{"formula": "A-type La2O3", "case": "Y_La-Vac_O associate, charge -2, on the O site with 6 La at 2.73 Å, atom: Y with 5 O at 2.22 to 2.53 Å, part of the defect", "xc": "r2SCAN ΔSCF", "remark": "such values missed their lab check, which had only other elements", "initial-state part of the Y 3d shift (relative to Y on La's site at charge 0) [eV]": -0.57}